Simulation summary

[r2SCAN+rVV10] atomic N adsorbed on β-Si3N4(0001) with 6.0 Cl and 6.0 NH per nm², coverage 0.67 per nm² (remark: not checked against measurements; at best metastable, as a reacted form is lower in r2SCAN+rVV10; a bond of the surface opens): adsorption energy (negative if bound) = -1.03 eV, adsorption energy (against half a free N2 molecule) = 3.77 eV
[harmonic transition-state theory on RPBE//rev-vdW-DF2] the reaction Si3H8* → SiH3SiH2* + SiH3* on Si-terminated NiSi2(111) precovered with 8.7 Cl per nm², 1.15 nm² cell (remark: the surface itself rearranges; the layer rearranges into a higher form than its reference, and a lower one may exist; an adsorbed state may be short-lived; no saddle, and the path may rise further): log10 of the backward rate constant in s⁻¹ (300 °C, per site at unit coverages) = 13.1
[DFT-PBEsol] (110)-oriented BaTiO₃/BaZrO₃ perovskite superlattice, 1 and 1 cation planes in turn, stress-free, space group P4mm, pseudocubic axes a ≤ b (remark: not checked against measurements; the cell is polar, so this may be a frozen ferroelectric's response): ionic polarization from formal charges = 17.3 μC/cm²
[DFT-HSE06] 2H-AlN, (Ca_Al + Ti_Al) complex, charge -1, spin 1/2, about Cs symmetry, nucleus: Al with 4 N at 1.83 to 1.90 Å, 3.1 Å from the atom with the most spin, mean of 2 alike (remark: the isotropic part lacks core polarization): isotropic ²⁷Al hyperfine coupling a = 15.5 MHz, axial ²⁷Al hyperfine coupling b (A∥ = a + 2b) = 0.89 MHz
[DFT-r2SCAN] amorphous In-Ga-Zn-O (In:Ga:Zn = 3:2:1), In atom (with a share of the trapped electrons; neighbours O at 2.13, 2.20, 2.23, 2.23 and 2.42 Å; nearest metal Ga at 3.07 Å; 1.98 Å from the defect) at an O vacancy (charge 0; the missing O was bonded to 3 In and 1 Ga; nearest metals Ga at 1.6 Å, In at 2.0 Å, In at 2.6 Å, In at 2.6 Å and In at 3.6 Å) (remark: a learned potential made the glass): gain of s electrons in the atom's sphere (relative to the same atom without the defect) = 0.06
[r2SCAN molecular dynamics] InGaAs2, recoiling Ga atom, CuAu-ordered zinc blende structure, bonded to 4 As, 144-atom cell at 0 K, kicked along [-0.41 -1 -0.02], 41° from pointing at a bonded neighbour, on a line that passes 1.3 Å from the As atom 4.7 Å ahead, one trajectory after a recoil of 24.8 eV: distance of the struck atom from its site (at 58.98 fs) = 3.46 Å, distance of the struck atom from its site (at 88.17 fs) = 3.50 Å, distance of the struck atom from its site (at 131.69 fs) = 3.59 Å, distance of the struck atom from its site (at 199.23 fs) = 3.58 Å, distance of the struck atom from its site (at 292.18 fs) = 3.76 Å, distance of the struck atom from its site (at 438.83 fs) = 4.09 Å
[DFT-r2SCAN] TiTaN₂ [I4₁/amd], Beᵢ center, an ordered alloy (remark: not checked against measurements): solution energy (against bulk Be) = 3.63 eV
[harmonic transition-state theory on RPBE//rev-vdW-DF2] the reaction cyclo[C(CH3)N(CH3)SiHN(CH3)]* → cyclo[C(CH3)N(CH3)SiN(CH3)]* + H* on Ni/Si-terminated NiSi(010) (axes b < a < c): log10 of the forward rate constant in s⁻¹ (200 °C) = 5.1, log10 of the forward rate constant in s⁻¹ (300 °C) = 6.5, log10 of the forward rate constant in s⁻¹ (400 °C) = 7.5, log10 of the backward rate constant in s⁻¹ (300 °C, per site at unit coverages) = 7.0